Calculations on hexagonal CrN (P6̄m2) (+1.2% biaxial strain in the (11-20) plane) with TPSS yield a density of states within about 0.2 eV of the Fermi level of 0.730 states/eV per atom and a mean Fermi velocity of 3.254 10⁵ m/s.
With GGA-PBE, we obtain for rhombohedral LuYAl₂O₆ (R32) (-2% biaxial strain in the (0001) plane) (remark: doubtful) a hole mass (harmonic mean over directions) of 0.904 m_e.
Calculations on cubic GeTe (Fm-3m) with GGA-PBE yield an electron effective mass of 0.05 m_e.
Calculations on a sheet of Ti2Se3S (+4.5% biaxial strain in its plane) with HSE06 yield a calculated smallest direct gap of 1.754 eV.
With SCAN, we obtain for Zr4Cr2C3N3 (P4mm) (spins ferromagnetic) (remark: doubtful: the cell isn't fully relaxed) a volume of 11.6 Å³/atom.
With PBE+D3, we obtain for cubic Cs₂LiInBr₆ (Fm3̄m) a lowest optical phonon at the zone centre (negative if imaginary) of 34.53 cm⁻¹.
With GGA-PBEsol, we obtain for orthorhombic Hf₂GeNbO₈ (Amm2) a formation energy of -2.74 eV/atom.
With GGA-PBE, we obtain for monoclinic HfTa₂W₂Cr (C2/m) a formation energy of 0.10 eV/atom.
Calculations on trigonal Ag₅Cu₂Al₅ (P3m1) (+4.5% shear strain between [1-100] and [11-20]) with optB88-vdW (remark: doubtful) yield an energy relative to the unstrained cell of 0.450 meV/atom.
Calculations on tetragonal Hg₄SeTe₃ (P4̄m2) with GGA-PBE (remark: without LO-TO splitting) yield a highest zone-center phonon of 139 cm-1.
Calculations on cubic Na₂TaBiO₆ (Fm3̄m) (at 12 GPa) with GGA-PBEsol (remark: without LO-TO splitting) yield a highest zone-center phonon of 977 cm-1.
With PET-OMat-S (machine-learned potential), we obtain for tetragonal Ag₂GaAlTe₄ (I4̄) a volume of 31.6 Å³/atom.
Calculations on A15 Nb3Sn (Pm-3n) with SCAN yield a density of states within about 0.2 eV of the Fermi level of 1.374 states/eV per atom.
With optB86b-vdW, we obtain for tetragonal SiTi (I4̄m2) (on the lattice of SiSn) a density of states within about 0.2 eV of the Fermi level of 0.522 states/eV per atom and a mean Fermi velocity of 2.964 10⁵ m/s.
Calculations on tetragonal MgNd (P4/mmm) (+1% biaxial strain in the (001) plane) with GGA-PBEsol yield a lattice constant a of 3.867 Å.
Calculations on a sheet of HfTaSe4 (+1.5% biaxial strain in its plane) with GGA-PBE yield a lowest optical phonon at the zone centre (negative if imaginary) of 59.81 cm⁻¹.